Simulation summary

vdW-DF3-opt1 run on SiCN2 [Pmn21, orthorhombic] finished: hole mass (harmonic mean over directions) = 0.570 m_e
r2SCAN meta-GGA run on K2CdGeSeS3 [Cm, monoclinic] finished: hole mass (harmonic mean over directions) = 0.894 m_e, energy of mixing from K2CdGeSe4 and K2CdGeS4 in the I-42m structure = 3.806 meV/atom
r²SCAN+rVV10 run on CrCl2I [Cmcm, orthorhombic] (remark: not the ground state; doubtful) finished: hole mass (harmonic mean over directions) = 3.519 m_e
DFT-LDA run on NaAlSn2O6 [R3, rhombohedral] (remark: doubtful) finished: hole mass (harmonic mean over directions) = 2.916 m_e
r²SCAN+D3(BJ) run on K4InBr5 [I4/m, tetragonal] finished: hole mass (harmonic mean over directions) = 0.820 m_e
optB88-vdW run on Hf2TiSnS8 [C2/m, monoclinic], two-dimensional (2D) nanosheet, 1 layer thick finished: hole mass (harmonic mean over directions) = 0.355 m_e
r2SCAN meta-GGA run on Rb2NaAs [P63/mmc] finished: hole mass (harmonic mean over directions) = 0.997 m_e
r2SCAN meta-GGA run on Rb2AlGaSe3S [P1, triclinic] finished: hole mass (harmonic mean over directions) = 1.437 m_e, shear modulus (Hill average) = 7.83 GPa, Young's modulus (Hill average) = 20.17 GPa, energy of mixing from Rb2Al2Se3S and Rb2Ga2Se3S in the P1 structure = 1.850 meV/atom, Poisson's ratio (Hill average) = 0.288, longitudinal speed of sound in a polycrystal = 2.719 km/s